Calculated properties

the gas-phase dissociative electron attachment e⁻ + InMe2(NCO) → InMe(NCO) + CH3⁻ was studied in r2SCAN-D4//ωB97X-D3(BJ) (remark: not checked against measurements), where its Eth (thermochemical, 0 K) equals 2.51 eV.

Within LAK on r2SCAN geometries, an O atom (bonded to 1 In, 1 Ga and 2 Zn; 3.01 Å from the defect) at an O vacancy (charge +2; the missing O was bonded to 1 In, 1 Ga and 1 Zn; nearest metals Ga at 2.3 Å, In at 2.5 Å, Zn at 2.7 Å, Ga at 2.7 Å and Ga at 3.2 Å) in amorphous InGaZnO4 (remark: such values missed their lab check; a learned potential made the glass) is found to have a ¹⁷O QCC (C_Q) of -2.97 MHz.

Within detailed balance with unit sticking on RPBE//rev-vdW-DF2, surface-bound RuF4 on aluminum-terminated RuAl(100) (remark: the same calculation in rev-vdW-DF2 missed its lab check on binding energies) is found to have a log₁₀ of the desorption rate coefficient in s⁻¹ at 200 °C of -56.2, a log₁₀ of the desorption rate coefficient in s⁻¹ at 300 °C of -43.1 and a log₁₀ of the desorption rate coefficient in s⁻¹ at 400 °C of -34.0.

the elementary step O2* → 2O* on the Rh(211) surface was studied in optB88-vdW//rev-vdW-DF2 (remark: the same calculation in rev-vdW-DF2 missed its lab check; it probably has a faster way to split), where its activation energy from the adsorbed reactant equals 0.20 eV and its transition-state level on the energy profile, with the gas-phase reactant as zero equals -2.04 eV.